First-principles data

crystal; space group; system; method; result; experiment
Fe6SiGe2(10-10) surface; P-62m; d_slab = 22.3 Å; DFT (PBEsol); magnetization M 1.4 μ_B/atom; -
Cu2ZnI4(101) surface; I-42m; d_slab = 15.9 Å; r2SCAN+D3(BJ)-ATM; specific surface energy 0.2 J/m2; -
AlB2-type manganese diboride; P6/mmm; -; r2SCAN meta-GGA; "density of states within about 0.4 eV of the Fermi energy 0.146 states/eV per atom; maximum site-projected spin moment 3.001 Bohr magnetons"; ordered moment 2.6 μB (for Mn, 77 K)
lead palladium oxide; Imma; -; PBEsol+DMFT; "largest long-lived d-shell local moment in the paramagnetic state 0.000 Bohr magnetons; largest equal-time local magnetic moment of any d shell 0.873 Bohr magnetons"; -
ordered Mg0.5Hg0.5Se(110) surface; I-42d; d_slab = 6.4 Å; HSE06 hybrid DFT; E_vac − E_CBM 3.8 eV; -
BaCF; C2/m; -; HSE06 hybrid DFT; "theoretical max. energy gap near EF 4.611 eV; theoretical energy gap between occupied and unoccupied states 4.611 eV"; -
Rb4Mg4BiAs3; I4mm; -; PET-OMat-S (machine-learned potential); "shear sound speed (polycrystalline) 1.872 km s⁻¹; Debye temperature ΘD from the average sound velocity 194.9 K"; -
V5Se3S; Cm; -; HISS; theoretical band gap Eg 0.0 eV; -
Si3CSn2; Cm; neutral Si vacancy (site 3 of 3), 36-atom cell, from the pure elements; PET-OMat-S (machine-learned potential); formation energy 2.6 eV; -
ScZrSi; P-62m; neutral Zr antisite on the Si site (Zr(Si)) (next to 6 Sc and 3 Zr), 27 atoms/cell; HSE06 hybrid DFT; density of states within about 0.4 eV of the Fermi energy 0.683 states/eV per atom; -
Cr2Co; I4/mmm; Rh atom occupying a Co lattice site (Rh(Co)), sublattice concentration 1/9; PET-OMat-S (machine-learned potential); energy of substitution 0.1 eV; -
Ba8Sr6Ir(11-20) surface; R-3; d_slab = 11.4 Å; r2SCAN meta-GGA; specific surface energy 0.4 J/m2; -